Calculated properties

Ga4As2PBi (P-42m) by HSEsol -> energy of mixing from Ga4As3Bi and Ga4P3Bi in the P-43m structure 2.700 meV/atom